the cotunnite-type barium hydride (100) surface (13.3 Å thick) was studied in SCAN (remark: doubtful: it includes the strain energy of another functional's geometry), where its surface energy σ equals 0.44 J/m2. the AlGa₂In₂P₅ (112̄0) surface (No. 160) (4.0 Å thick) was studied in PET-OMAD-S (machine-learned potential), where its surface energy σ equals 0.65 J/m2. Within DFT-PBEsol, the rocksalt scandium monosulfide (110) surface (14.6 Å thick) is found to have a surface energy σ of 1.14 J/m2. The (0001) surface of Si3As3N (P63/m) (7.7 Å film) was studied in PET-MAD-S 1.6 (machine-learned potential), where its surface energy σ equals 0.41 J/m2. Within PET-OMAD-S (machine-learned potential), the GaInS₃ (010) surface (No. 8) (3.8 Å thick) is found to have a surface energy σ of 0.31 J/m2. the NiSiV (110) surface (No. 216) (7.8 Å thick) was studied in PET-OMat-S (machine-learned potential), where its surface energy σ equals 2.04 J/m2. Within DFT-PBEsol, the C₂GePb₃ (112̄0) surface (No. 156) (4.0 Å thick) (remark: doubtful: it includes the strain energy of another functional's geometry) is found to have a surface energy σ of 0.62 J/m2. the rocksalt strontium telluride (110) surface (9.4 Å thick) was studied in vdW-DF (remark: doubtful: it includes the strain energy of another functional's geometry), where its surface energy σ equals 0.68 J/m2. the FeB-type manganese monoboride (001) surface (6.2 Å thick) was studied in SevenNet-0 (machine-learned potential), where its surface energy σ equals 2.70 J/m2. Within vdW-DF-C09, the bcc vanadium (110) surface (4.2 Å thick) is found to have a surface energy σ of 3.08 J/m2. In the lab, V (bcc, Im-3m) shows a mean surface energy of 2.5 J/m². Within DFT (LDA), the MoRu (112̄0) surface (No. 187) (12.3 Å thick) (remark: doubtful: it includes the strain energy of another functional's geometry) is found to have a surface energy σ of 3.13 J/m2. the AgAs₂PtSr₂ (112̄0) surface (No. 187) (8.7 Å thick) was studied in PET-OMat-S (machine-learned potential), where its surface energy σ equals 0.75 J/m2.